Computed values

Within SevenNet-0+D3(BJ) (machine-learned potential), rhombohedral Rb2AuF in No. 166 is found to have a stiffness matrix element C44 of 14.43 GPa, a Poisson's ratio (Voigt–Reuss–Hill average) of 0.315, a speed of sound (longitudinal, polycrystalline) of 2.622 km s⁻¹, a polycrystalline transverse sound velocity of 1.363 km s⁻¹ and a Debye characteristic temperature from elastic data of 143.6 K.